Calculated properties

We ran r2SCAN+rVV10 on the (001) surface plane of triclinic BiCl2I (P-1) (against: InP) and found that its ionization potential (semilocal DFT) is 7.10 eV and its semilocal electron affinity χ = E_vac − EC is 4.12 eV.
When rhombohedral barium tetrahydroaluminate (R-3m) is calculated with r²SCAN, the crystal density is 2.28 g cm⁻³, the formation energy with respect to competing phases is 39 meV/atom and the atomization energy per atom is 2.80 eV per atom.
When C-doped Al16Ga28In4N48 under +2% strain is calculated with HSE (32% exact exchange), the energy relative to the unstrained binaries is 51 meV per cation.
We ran r²SCAN on tetragonal AcAl2 (P4/nmm) and found that its calculated band gap Eg is 0.00 eV.
When the (111) surface plane of monoclinic Cd2O3Rb2 (C2/m) is calculated with r2SCAN+rVV10, the γ_surf is 0.48 J m⁻².
When 4H-SiC, doped with 10^17.7 cm⁻³ Al, grown at 1600 °C with anion share 1 is calculated with HSE06 defect energies in mass action, the log₁₀(p/cm⁻³) is 16.84 and the supersaturation expressed as a chemical potential difference is -1.23 eV.
When tetragonal strontium copper borate (I4/mcm) is calculated with r²SCAN, the magnetic moment is 0.00 μ_B/atom.
When KZrRh5As2 (P4/mmm) is calculated with PBE, the formation energy with respect to competing phases is 21 meV/atom.